First-principles data

According to DFT-HSE06, LuAlO3 (space group P63/mmc, #194) has a theoretical direct gap Eg^dir of 5.68 eV and a theoretical SOC-corrected band gap of 5.29 eV.